First-principles data

optB88-vdW run on Ta2VC3, (001) film, about 14 Å thick ({110} on the underlying cubic axes) finished: work function = 4.37 eV
GGA-PBEsol run on MnSe2 (001) in #205, 8.7-Å-thick slab (remark: not the ground state) finished: work function = 4.76 eV
LDA run on SrPtAs (11-20) in #194, 6.3-Å-thick slab finished: work function = 3.93 eV
GGA-PBEsol run on PdNiInSb, (100) thin film, slab thickness of about 7 Å, indexed in the ordered cell, In atoms nearest the surface replaced with Au finished: work function = 4.61 eV
GGA-PBE run on WMo in Cmmm, (100) surface, 9.5 Å film finished: work function = 4.01 eV
GGA-PBEsol run on PdNi (11-20) in #187, 6.6-Å-thick slab finished: work function = 4.68 eV
GGA-PBE run on NiSnSb2 (11-20) in #160, 8.4-Å-thick slab finished: work function = 4.20 eV
PBE+D3(BJ) run on 2H-LaBr2, two-dimensional (2D) nanosheet, 2 monolayers finished: work function = 4.05 eV
GGA-PBEsol run on NbRu2Al in P4/mmm, (110) surface, 8.7 Å film finished: work function = 4.42 eV
GGA-PBEsol run on TaW in P2/m, (010) surface, 11.3 Å film finished: work function = 4.83 eV
revPBE run on rock-salt YSb in Fm-3m, (001) surface, 12.4 Å film finished: work function = 4.00 eV
r²SCAN run on Mo2S2SeTe, As substituting for Se in a sheet, 25% As (remark: doubtful) finished: work function = 5.03 eV
GGA-PBEsol run on B20 MnSi in P213, (001) surface, 4.5 Å film finished: work function = 4.48 eV
WC run on HfSeTe, As substituting for Te in a sheet, 14.3% As finished: work function = 5.17 eV
GGA-PBEsol run on α-MoSi2 (001) in #139, 15.6-Å-thick slab finished: work function = 4.49 eV [experiment: MoSi2 (I4/mmm): work function 4.5 eV]
GGA-PBEsol run on ordered In0.5Ga0.5N (11-20) in #166, 6.3-Å-thick slab finished: work function = 4.66 eV
GGA-PBEsol run on AuCuSn2 (11-20) in #187, 8.6-Å-thick slab finished: work function = 4.32 eV
GGA-PBE run on CoNiSi4 (100) in #12, 12.4-Å-thick slab finished: work function = 4.90 eV
WC run on fluorite-type PtSn2 in Fm-3m, (111) surface, 3.7 Å film finished: work function = 4.03 eV
GGA-PBE run on Ir3CuCo2Al6 in P-3m1, (10-10) surface, 3.6 Å film finished: work function = 4.38 eV
LDA run on ordered W0.5Mo0.5Si2 (100) in #65, 11.2-Å-thick slab finished: work function = 4.51 eV
GGA-PBEsol run on SiC (11-20) in #156, 4.6-Å-thick slab finished: work function = 4.96 eV [experiment: SiC (hexagonal, P63mc): work function 4.4 eV (300 K)]
GGA-PBEsol run on WPb2 (0001) in #180, 5.0-Å-thick slab finished: work function = 4.11 eV
PBE+D3(BJ) run on AuLiGa (110) in #216, 14.9-Å-thick slab finished: work function = 3.34 eV